First-principles data

| Formula | Space group | Case | Functional | Remark | Result |
|---|---|---|---|---|---|
| bare (100) facet of CoO | - | reaction Co* + Hacnac(g) → Co(acnac)* + H* (on O) (acnac = 4-iminopent-2-en-2-olate) at a top Co atom (originally bonded to 5 O), 1.42 nm² surface cell | rev-vdW-DF2//r2SCAN+rVV10 | not checked against measurements; another spin state is close in energy; its electronic state is in doubt | reaction energy of the ligand's uptake -1.20 eV |
| Si3N4 on the polar faces of GaN | - | Si atom (bonded to 4 N at 1.71 to 1.78 Å; 3.4 Å from the defect's centre; 3.2 Å into the amorphous Si3N4 from the interface at the N face (000-1) of GaN) at an N vacancy (charge +3; 4.0 Å into the amorphous Si3N4 from the interface at the N face (000-1) of GaN) in a stack | PBEsol ΔSCF on HSE06 geometries | atoms' shifts narrowly missed their lab check; one small model of the interface; the frozen core made Si's shifts 12% too large in test molecules | change in the same atom's Si 2p binding energy on introducing the defect 1.57 eV; initial-state contribution to the Si 2p core-level shift relative to the same atom without the defect 1.68 eV; Si 2p chemical shift due to final-state effects, relative to the same atom in the defect-free system -0.11 eV |
| amorphous phase of In-Ga-Zn-O with 5:1:3 cation stoichiometry | - | O atom (neighbours In at 2.02 Å (which has 4 O), In at 2.17 Å (6 O), In at 2.18 Å (6 O); 3.15 Å from the defect) at an O vacancy with one H 2.3 Å away (charge 0; as H on metal; the missing O was bonded to 3 In and 1 Zn; the metals nearest to the vacant site are In at 1.9 Å, In at 2.0 Å, In at 2.7 Å, Zn at 2.7 Å and In at 3.4 Å) | r²SCAN | not checked against measurements; a learned potential made the glass; the structure isn't a minimum in HSE06; this form is never the stable one in HSE06 | oxygen-17 isotropic hyperfine coupling (HFC) -39.8 MHz; ¹⁷O hyperfine coupling A_xx (smallest-magnitude principal value) -27.2 MHz; principal value of A(¹⁷O) with the second-largest magnitude -27.9 MHz; ¹⁷O hyperfine coupling A_zz (largest-magnitude principal value) -64.2 MHz |
| CH3OH(ads) → CH2OH(ads) + H(ads) on Ru(0001) at a CO precoverage of 5.9 nm⁻² | - | surface cell area 1.02 nm² | r2SCAN+rVV10//rev-vdW-DF2 | the same calculation in rev-vdW-DF2 missed its lab check on clean surfaces' barriers | forward activation barrier from the adsorbed reactant 0.79 eV; reverse activation energy relative to the separately adsorbed products 0.96 eV; difference in gas-referenced transition-state energy between the covered and clean surfaces (covered − clean) -0.15 eV |
| alpha-Al2O3 | - | chlorine on the oxygen site paired with calcium on the aluminum site (Cl_O–Ca_Al), defect charge of 0 | r²SCAN | - | Bader effective charge of an individual O atom at a distance of 3.1 Å from the defect center -1.61 e; avg. Bader charge (2 O sites, 3.4 Å from defect center) -1.67 e; avg. Bader charge (2 O sites, 3.7 Å from defect center) -1.67 e; Bader effective charge of an individual O atom at a distance of 4.0 Å from the defect center -1.67 e; Bader effective charge of an individual O atom at a distance of 4.3 Å from the defect center -1.67 e; Bader effective charge of an individual O atom at a distance of 4.8 Å from the defect center -1.67 e |
| atomic N adsorbed on Rh(111) precovered with 9.9 CO per nm² | - | 1.01 nm² cell | RPBE//rev-vdW-DF2 | the same calculation in rev-vdW-DF2 missed its lab check on clean surfaces | ΔE_f [NH3(g)/H2(g) reference] 1.53 eV; weakening of adsorption relative to the clean surface (positive if weaker) 0.77 eV |
| monoclinic HfO2 | P21/c | Ba on Hf's site, charge -1, spin 1/2, about C1 symmetry, nucleus: O with 2 Hf at 2.00 to 2.06 Å, 1 O at 2.04 Å and 1 Ba at 2.45 Å, 2.04 Å from the atom with the most spin | r2SCAN on HSE06 geometries | this charge is never the stable one | C_Q(¹⁷O) -6.07 MHz; ∫(ρ↑ − ρ↓) dV over the atom's Voronoi cell 0.421 electrons |
| TiN(001)/m-HfO2(010)/TiN(001) stack with 3.7 extra O atoms per nm² | - | Hf atom (bonded to 6 O at 1.99 to 2.27 Å; 3.4 Å from the defect's centre; 3.5 Å into the monoclinic HfO2(010) from the electrode's outer plane) at La on Hf's site (2.8 Å into the monoclinic HfO2(010) from the electrode's outer plane) in a stack | PBEsol ΔSCF on r2SCAN geometries | atoms' shifts narrowly missed their lab check; one small model of the interface; the shift's zero is unsure by a few tenths of an eV; the frozen core made Hf's shifts 21% too large in test molecules | Hf 4f binding energy shift referenced to the average in defect-free monoclinic HfO2(010) at 3–5.5 Å from the metal -0.60 eV; frozen-orbital (initial-state) contribution to the Hf 4f BE shift relative to the mean line of defect-free monoclinic HfO2(010) at 3–5.5 Å from the metal -0.61 eV; final-state relaxation contribution to the Hf 4f binding energy shift relative to the average for atoms 3 to 5.5 Å from the metal in pristine monoclinic HfO2(010) 0.01 eV |
| MoOCl3 on the (110) surface of molybdenum precovered with 8.0 chlorine atoms per nm² | - | surface cell area 1.12 nm² | rev-vdW-DF2 | this method missed its lab check on clean surfaces; the layer rearranges into a higher form than its reference, and a lower one may exist; an adsorbed state may be short-lived; it may split as it lands | weakening of adsorption relative to the clean surface (positive if weaker) 4.35 eV |
| 4H-SiC | P63mc | Ga on Si's site next to interstitial C, 4H polytype, charge -1, on the Si site with 4 C at 1.88 to 1.89 Å and the C site with 4 Si at 1.88 to 1.90 Å, atom: C with 1 C at 1.35 Å, 2 Si at 1.78 to 1.87 Å and 1 Ga at 2.14 Å, part of the defect | HSE06 ΔSCF on r2SCAN geometries | such values missed their lab check | C 1s BE shift referenced to the mean over C sites in the pristine host -0.54 eV |
| BSG dielectric containing four boron atoms per 15 silicon atoms (represented by Si30B8O72) | - | reaction B-O + H2 → B-H + H-O of one molecule with one B-O bond, one reaction site chosen for a low transition state: 1.37 Å bond, attacked B 3-fold coordinated by O, leaving O linked to 1 B and 1 Si at 124° from the bond | PBE0-D3(BJ) on r2SCAN+rVV10 geometries | barely checked against measurements; the glass is a bond-switching model; probably about 0.2 eV too low, to judge by coupled cluster on molecules | barrier height ΔE‡ relative to the infinitely separated molecule and glass 1.74 eV; E_act with respect to the molecule's most favorable state next to the bond 1.82 eV |
| amorphous oxide of In and Zn in the atomic ratio 1:2 | - | In atom (with a share of the trapped electrons; neighbours O at 2.11, 2.16 and 2.39 Å; nearest metal In at 3.10 Å; 3.88 Å from the defect) at an O vacancy holding one H (charge -1; as H on metal; the missing O was bonded to 2 In and 2 Zn; nearest metals Zn at 1.9 Å, In at 2.1 Å, Zn at 2.4 Å, In at 2.5 Å and Zn at 2.9 Å) | r²SCAN | a learned potential made the glass; it may ionize in a larger cell; metals trap two of the electrons, and in HSE06 such forms are almost never as stable as charge +1; includes a lasting rearrangement of the glass | additional s electron count in the atom's sphere compared with its defect-free value 0.19 |
| GaAs(110), with one OH on each top Ga and one H on each top As | - | recoil ejection of H from the surface, kick along the outward normal to the H atom, which has 1 H-O bond to the surface and is outermost, 1.35 nm² cell at 0 K | HSE06 on r2SCAN geometries | not checked against measurements | single-point removal energy of neutral H with no geometry optimization 5.14 eV |
| wurtzite AlN | P63mc | O on N's site next to Zr on Al's site, charge +1, spin 1/2, about Cs symmetry, nucleus: Al with 4 N at 1.88 to 1.90 Å, 3.28 Å from the atom with the most spin, mean of 2 alike | HSE06 | the isotropic part lacks core polarization | smallest-magnitude principal value of the ²⁷Al hyperfine tensor 2.60 MHz; principal ²⁷Al hyperfine coupling of second-largest magnitude 3.53 MHz; largest-magnitude principal component of A(²⁷Al) 5.32 MHz |
| SiCl4 on Mo3Si(110) with Si termination and an F precoverage of 14.8 per nm² | - | surface cell area 1.35 nm² | rev-vdW-DF2 | this method missed its lab check on clean surfaces; the surface itself rearranges; the layer has a lower arrangement that the search missed; may include a further rebuilding of the surface | binding energy to the surface (negative if bound) -0.35 eV; weakening of adsorption relative to the clean surface (positive if weaker) 0.08 eV |
| (Ba, Zr) co-substituted perovskite SrTiO3 (6 Ba on Sr sites and 6 Zr on Ti sites per 8 formula units) | - | monoclinic Cm, one special quasirandom structure, stress-free, pseudocubic axes a ≤ b ≤ c | PBEsol on r2SCAN+rVV10 geometries | not checked against measurements | average BEC of O along a -2.98 e; avg. O Born effective charge (BEC, bb component) -2.98 e; avg. O Born effective charge (BEC, cc component) -2.84 e |
| the aqueous cleavage of the Si-O bond of Si(OH)F2-OSiH3 (a cluster model of SiO2) by acid hydrolysis with H3O⁺ | - | 6 further explicit waters, etchant at 1 mol/L, associative path | ωB97M-V/C-PCM//B3LYP-D4 | this method missed its lab check; probably too high, as the hydronium must stay beside the bond | Gibbs free energy barrier at 25 °C (largest rise from the reactants or any preceding minimum) 80.7 kJ mol⁻¹; log10 of the Eyring rate constant per bond (s⁻¹) at 25 °C and 1 M etchant -1.3 |
| H3PO4 attack on a Cd(OH)(H2O)2-SH cluster representing CdS with Cd–S bond rupture in aqueous medium | - | 3 additional explicit waters, etchant concentration 1 mol L⁻¹, via initial coordination of the entering ligand to the metal, not the lowest route located | PBE0-D3(BJ)/SMD//B3LYP-D4 | this method missed its lab check; the metal has fewer neighbors than in many solids, so may react far more easily than its film; the metal may hold too few waters; ωB97M-V's barriers on metals are below measured ones | Gibbs free energy barrier at 25 °C (largest rise from the reactants or any preceding minimum) 62.5 kJ mol⁻¹ |
| TaSi2 | P6222 | (0001)-oriented surface, uppermost silicon atom of a C40-type slab, 19.7 Å thick, cut across an interlayer gap of 2.19 Å, tantalum and silicon terminating both faces, geometry optimized in a (1×1) cell | r²SCAN | - | outward relaxation relative to the bulk-terminated position 0.09 Å; in-plane shift Δr_∥ from the bulk lattice site 0.13 Å; QTAIM atomic charge -0.42 e; d_min(Si-Si) 2.621 Å |
| gaseous GeMe(vinyl) | - | name: methyl(vinyl)germanium | binary-encounter-Bethe (BEB) theory on G0W0 levels//ωB97X-D3(BJ) | not checked against measurements | k_iz (Maxwellian, T_e = 2 eV) 6.5e-16 m³/s; k_iz (Maxwellian, T_e = 3 eV) 4.2e-15 m³/s; k_iz (Maxwellian, T_e = 5 eV) 2.3e-14 m³/s; k_iz (Maxwellian, T_e = 10 eV) 1e-13 m³/s |
| amorphous oxide of In and Zn in the atomic ratio 1:5 | - | Zn atom (bonded to 4 O; 2.90 Å from the defect) at an O vacancy with one H 2.2 Å away (charge -1; as H on metal; the missing O was bonded to 4 Zn; the metals nearest to the vacant site are Zn at 1.6 Å, Zn at 1.6 Å, Zn at 1.9 Å, Zn at 2.3 Å and Zn at 3.4 Å) | HSE06 on r2SCAN geometries | such values missed their lab check; a learned potential made the glass; it may ionize in a larger cell; metals trap two of the electrons, and in HSE06 such forms are almost never as stable as charge +1 | ⁶⁷Zn quadrupole coupling C_Q (eQV_zz/h) -17.4 MHz |
| aqueous cleavage of the Si-O bond of Si(OH)2-O in the ring Si(OH)2O(SiH2O) (a cluster model of strained SiO2) by F⁻ with NH4⁺ | - | with 3 extra water molecules treated explicitly, 1 mol L⁻¹ preassembled etchant, via an associative pathway | ωB97M-V/SMD//B3LYP-D4 | this method missed its lab check | gas-phase electronic term ΔE‡_gas of the Gibbs energy of activation at 25 °C -86.6 kJ mol⁻¹; contribution of implicit solvation to the free energy of activation at 25 °C 37.5 kJ mol⁻¹; zero-point correction to the Gibbs free energy barrier at 25 °C 12.1 kJ mol⁻¹; thermal correction to ΔH‡ at 25 °C (ZPE not included) -2.3 kJ mol⁻¹; entropic component of the activation free energy (−TΔS, 25 °C) 58.4 kJ mol⁻¹ |
| parallel-plate capacitor of wurtzite-type Al0.86B0.14N(0001) with both Mo(111) plates grounded | - | 8 cation planes thick, ordered alloy with zigzag chains of the rarer cation, bcc Mo strained to fit the film, abrupt single-domain model, planes counted from the interface that the polarization points away from | r2SCAN+rVV10 | not checked against measurements | electronic density of states D(E_F) in cation layer 1 0.0060 per eV per cation; electronic density of states D(E_F) in cation layer 2 0.00056 per eV per cation; electronic density of states D(E_F) in cation layer 3 6.9e-05 per eV per cation; electronic density of states D(E_F) in cation layer 4 1.5e-05 per eV per cation; electronic density of states D(E_F) in cation layer 5 8.3e-05 per eV per cation; electronic density of states D(E_F) in cation layer 6 0.00050 per eV per cation |
| rearranged form of fluorinated rutile TiO2(110), with terminal F and bridging F | - | recoil ejection of F from the surface, kick along the outward normal to the F atom, which has 1 F-Ti bond to the surface and is outermost, 1.15 nm² cell at 0 K, one trajectory after a recoil of 6.419 eV | r2SCAN molecular dynamics | - | potential energy gain after 7.01 fs 1.69 eV; potential energy gain after 15.67 fs 3.43 eV; potential energy gain after 26.98 fs 4.59 eV; potential energy gain after 38.99 fs 5.15 eV; potential energy gain after 56.27 fs 5.29 eV |